Compound, System, Method, Remark, Result
"amorphous multicomponent oxide with In, Ga and Zn cations in a mole ratio of 1:1:2", "O atom (bonded to 1 Ga and 2 Zn; 2.40 Å from the defect) at interstitial H (charge +1; as a hydroxyl; nearest metals Ga at 2.4 Å, Zn at 2.6 Å, Zn at 2.8 Å, Ga at 2.8 Å and In at 3.0 Å)", HSE06 on r²SCAN geometries, such values missed their lab check; a learned potential made the glass, quadrupole coupling C_Q of ¹⁷O 5.41 MHz
amorphous In-Ga-Zn oxide (In:Ga:Zn = 3:1:2), "O atom (bonded to 2 In and 2 Zn; 3.44 Å from the defect) at interstitial H (charge -1; as a hydroxyl; nearest metals Zn at 2.3 Å, Ga at 2.4 Å, Zn at 2.7 Å, In at 2.8 Å and Ga at 2.8 Å)", r2SCAN, "such values missed their lab check; a learned potential made the glass; it may ionize in a larger cell; metals trap two of the electrons, and in HSE06 such forms are almost never as stable as charge +1; includes a lasting rearrangement of the glass", quadrupole coupling C_Q of ¹⁷O -2.25 MHz; field-gradient asymmetry η 0.24
"amorphous multicomponent oxide with In, Ga and Zn cations in a mole ratio of 4:2:3", "O atom (bonded to 2 In, 1 Ga and 1 Zn; 3.42 Å from the defect) at an O vacancy (charge 0; the missing O was bonded to 3 In; nearest metals In at 1.6 Å, In at 2.0 Å, In at 2.2 Å, Ga at 3.0 Å and Zn at 3.2 Å)", HSE06 on r²SCAN geometries, such values missed their lab check; a learned potential made the glass, quadrupole coupling C_Q of ¹⁷O 2.59 MHz
a-InZnO (In:Zn = 1:3), "O atom (bonded to 2 In and 2 Zn; 2.70 Å from the defect) (the lower in coupling of 2 such) at interstitial H (charge -1; as a hydroxyl; nearest metals Zn at 2.2 Å, Zn at 2.3 Å, In at 2.5 Å, In at 2.6 Å and In at 2.6 Å)", r2SCAN, "such values missed their lab check; a learned potential made the glass; it may ionize in a larger cell; metals trap two of the electrons, and in HSE06 such forms are almost never as stable as charge +1; includes a lasting rearrangement of the glass", quadrupole coupling C_Q of ¹⁷O -0.95 MHz; field-gradient asymmetry η 0.89
a-InGaO (In:Ga = 1:5), "O atom (bonded to 3 Ga; 2.90 Å from the defect) at interstitial H (charge -1; as H on metal; nearest metals Ga at 1.6 Å, Ga at 2.6 Å, Ga at 3.1 Å, Ga at 3.2 Å and Ga at 3.3 Å)", LAK on r²SCAN geometries, such values missed their lab check; a learned potential made the glass; usually not the lowest form at this charge, quadrupole coupling C_Q of ¹⁷O 4.31 MHz
"amorphous multicomponent oxide with In, Ga and Zn cations in a mole ratio of 1:3:2", "O atom (bonded to 1 In, 1 Ga and 1 Zn; 3.62 Å from the defect) at an O vacancy holding one H (charge -1; as H on metal; the missing O was bonded to 3 Ga and 1 Zn; nearest metals Ga at 2.0 Å, Ga at 2.2 Å, Ga at 2.4 Å, Zn at 2.4 Å and Ga at 3.0 Å)", r2SCAN, "such values missed their lab check; a learned potential made the glass; it may ionize in a larger cell; metals trap two of the electrons, and in HSE06 such forms are almost never as stable as charge +1; includes a lasting rearrangement of the glass", quadrupole coupling C_Q of ¹⁷O 5.04 MHz; field-gradient asymmetry η 0.61
low-density a-InGaZnO4 model with ρ = 5.24 g·cm⁻³, "O atom (bonded to 2 Ga and 1 Zn; 3.67 Å from the defect) at interstitial H (charge -1; as H on metal; nearest metals In at 1.7 Å, Ga at 2.7 Å, Zn at 3.0 Å, Zn at 3.3 Å and Ga at 3.5 Å)", LAK on r²SCAN geometries, such values missed their lab check; a learned potential made the glass; usually not the lowest form at this charge, quadrupole coupling C_Q of ¹⁷O 4.62 MHz
amorphous In-Ga-Zn oxide (In:Ga:Zn = 2:1:1), "O atom (bonded to 2 In and 2 Zn; 3.73 Å from the defect) at an O vacancy (charge 0; the missing O was bonded to 3 In and 1 Zn; nearest metals In at 1.8 Å, In at 2.0 Å, Zn at 2.1 Å, In at 2.6 Å and Ga at 3.3 Å)", LAK on r²SCAN geometries, such values missed their lab check; a learned potential made the glass, quadrupole coupling C_Q of ¹⁷O -1.50 MHz
amorphous In-Ga oxide (In:Ga = 1:2), "O atom (bonded to 2 In and 2 Ga; 3.09 Å from the defect) at an O vacancy holding one H (charge -1; as H on metal; the missing O was bonded to 2 In and 1 Ga; nearest metals Ga at 1.5 Å, In at 2.0 Å, In at 2.4 Å, Ga at 3.0 Å and Ga at 3.4 Å)", r2SCAN, "such values missed their lab check; a learned potential made the glass; metals trap two of the electrons, and in HSE06 such forms are almost never as stable as charge +1", quadrupole coupling C_Q of ¹⁷O -2.21 MHz; field-gradient asymmetry η 0.57
a-GaZnO (Ga:Zn = 5:1), "O atom (bonded to 2 Ga and 1 Zn; 3.90 Å from the defect) at interstitial H (charge -1; as H on metal; nearest metals Ga at 1.5 Å, Ga at 2.0 Å, Ga at 3.2 Å, Zn at 3.3 Å and Ga at 3.6 Å)", LAK on r²SCAN geometries, such values missed their lab check; a learned potential made the glass; usually not the lowest form at this charge; includes a lasting rearrangement of the glass, quadrupole coupling C_Q of ¹⁷O 4.12 MHz
"amorphous multicomponent oxide with In, Ga and Zn cations in a mole ratio of 5:1:6", "O atom (bonded to 4 Zn; 2.95 Å from the defect) at an O vacancy holding one H (charge -1; as H on metal; the missing O was bonded to 2 In and 2 Zn; nearest metals In at 1.6 Å, In at 1.9 Å, In at 2.5 Å, Zn at 2.5 Å and Zn at 2.8 Å)", HSE06 on r²SCAN geometries, "such values missed their lab check; a learned potential made the glass; it may ionize in a larger cell; metals trap two of the electrons, and in HSE06 such forms are almost never as stable as charge +1; includes a lasting rearrangement of the glass", quadrupole coupling C_Q of ¹⁷O -3.86 MHz
"amorphous multicomponent oxide with In, Ga and Zn cations in a mole ratio of 2:1:2", "O atom (bonded to 1 In, 2 Ga and 1 Zn at 1.86 to 2.24 Å), undefected host, quenched structure no. 2", r²SCAN with semicore states, such values missed their lab check; a learned potential made the glass, quadrupole coupling C_Q of ¹⁷O -3.38 MHz